Simulation summary

| Formula | Symmetry | Case | Theory | Result | experimental value |
|---|---|---|---|---|---|
| Ru$_{4}$BaP$_{12}$ | Im$\bar{3}$ | - | r2SCAN | magnetic moment 0.00 Bohr magnetons per atom | - |
| CrFeRb$_{4}$O$_{8}$ | Pmn2$_{1}$ | - | r2SCAN | ⁵⁷Fe Mössbauer quadrupole splitting ΔE$_{Q}$ 0.05 mm/s | - |
| V$_{2}$Ca$_{3}$O$_{8}$ | P2$_{1}$/c | temperature: 300 | HSE06 | BTE-predicted c-direction phonon thermal conductivity κ$_{ph}$ at 300 K in HSE06 2.31 W/m-K | V2Ca3O8 (R3c): thermal conductivity 0.014 W/(cm K), or 1.4 W/(m K) (single crystal) |
| Cs₂NaLiHfO₄ | P-1, #2 | (10-1) surface | r2SCAN | specific surface energy 0.34 J/m^2 | - |
| Lu2ScGa3O9 | P63cm | - | HSE06 | calculated band gap 4.70 eV | - |
| Pb$_{2}$Se$_{11}$ | P1 | - | HSE06 | calculated band gap 1.51 eV | - |
| WMoSe4 | P-6m2 | carriers: holes | HSE06 | HSE06 hole effective mass along the lightest direction 0.67 mₑ; HSE06 hole effective mass along the heaviest direction 1.02 mₑ; assured valence-band density of states effective mass at the HSE06 level 0.76 mₑ; HSE06 hole complexity factor 1.0; assured p-type complexity factor at the HSE06 level 1.0; smallest HSE06-calculated vertical energy distance from the hole band to the next band near the VB edge 0.36 eV | - |
| ZnLi$_{4}$P$_{2}$ | P6$_{3}$mc | - | r2SCAN+rVV10 | density ρ 2.47 g/cm3; decomposition energy (negative if stable) 30 meV per atom; cohesive energy per atom 2.88 eV per atom | - |
| NbTi$_{4}$C$_{3}$N$_{2}$ | R3m | - | r2SCAN | atomic volume 10.1 A^3/atom | - |
| Ge$_{3}$TeSe$_{2}$ | P$\bar{3}$m1 | - | r2SCAN+rVV10 | bulk elastic modulus 31 GPa | - |
| γ-In$_{2}$Se$_{3}$ | - | - | DD-RSH-CAM with spin-orbit coupling | calculated band gap 2.24 eV | band gap 1.81 eV (γ) |
| Ti3Co2Cu2Sb4 | R-3m | - | r2SCAN | density ρ 7.21 g/cm3; decomposition energy (negative if stable) 80 meV per atom; cohesive energy per atom 4.16 eV per atom; total DOS at the Fermi energy 0.22 per eV per atom | - |